Simulation summary

With DD-RSH-CAM, we obtain for LiCuAl2S4 (I-4, #82) (lattice fixed to that of LiCuAl2Se4) a computed band gap of 4.2 eV.